First-principles data

crystal & symmetry & system & method & remark & result \\
\hline
cubic scandium sesquioxide & Ia-3, no. 206 & V_{O}-N_{O}, in the q = -1 charge state & r²SCAN & leaves out electrons in basins with no nucleus & Bader charge of one Sc atom 1.6 Å from the defect center 1.84 e; Bader charge of one Sc atom 1.7 Å from the defect center 1.89 e; Bader charge of one O atom 2.7 Å from the defect center -1.39 e; Bader charge of one O atom 2.8 Å from the defect center -1.40 e; Bader charge of one Sc atom 2.8 Å from the defect center 2.03 e; Bader charge of one O atom 2.9 Å from the defect center -1.38 e \\
Co (cobalt metal) & P6_3/mmc, no. 194 & (0001) cleavage through a layer of substitutional Sc on Co sites, Sc coverage 4.78 atoms nm⁻² or 1 per 4 primitive 1×1 cells of the plane, no net cell charge, cut through a 1.98 Å interlayer gap, Sc embedded in the bulk before separation & GGA-PBEsol & - & Sc Bader charge 1.25 e; shortest Sc-Co interatomic distance 2.457 Å; Sc magnetic moment 0.21 Bohr magnetons; sheet-normal dilatation 0.22 Å \\